Computed values

With r2SCAN+rVV10, we obtain for BaAlON (Cmce) a K<sub>0</sub> of 91 GPa. With HSE06, we obtain for Ca<sub>4</sub>Ag<sub>4</sub>Bi<sub>4</sub>Ge<sub>4</sub>(OH)<sub>3</sub>Se<sub>14</sub>Cl (P-1) a theoretical E<sub>g</sub> of 1.17 eV. With r2SCAN+rVV10, we obtain for LaCdAsSe (P3m1) a magnetization M of 0.00 Bohr magnetons per atom. With r2SCAN+rVV10, we obtain for Tl2WO4 (P-3m1) a ρ of 8.08 g/cm^3, an E<sub>compound</sub> − E<sub>competing</sub> phases of 12 meV atom⁻¹ and a cohesive energy E<sub>c</sub> of 5.22 eV/atom. Measurements on Tl2WO4 (hexagonal) find a density of 7.854 g/cm³. With r2SCAN+rVV10, we obtain for CeTi2O6 (C2/m) a shear modulus G of 65 GPa and an E-modulus of 172 GPa. With G0W0 with spin-orbit coupling, we obtain for SrPb2Cd2S3F4 (C2) a theoretical E<sub>g</sub> of 3.31 eV. With r2SCAN, we obtain for the (20-21) surface of OsPd11Au4Sn16 (P-3m1) a surface energy per unit area of 1.00 J/m2. Calculations on PtWO<sub>4</sub> (P-1) with r2SCAN+U yield a K<sub>0</sub> of 122 GPa. With r2SCAN, we obtain for the IrPd<sub>8</sub>Au<sub>3</sub>Sb<sub>12</sub> (10-10) surface (P-31m) a surface energy per unit area of 0.66 J/m2. With HSE06, we obtain for Al<sub>2</sub>AsSCl (Pmm2) a theoretical E<sub>g</sub> of 1.61 eV. With r2SCAN+rVV10, we obtain for BaBeSi2S6 (I4/mcm) a shear modulus G of 18 GPa and an E-modulus of 46 GPa. Calculations on KNaS<sub>4</sub> (I-42d) with HSE06 yield a theoretical direct band gap of 3.18 eV.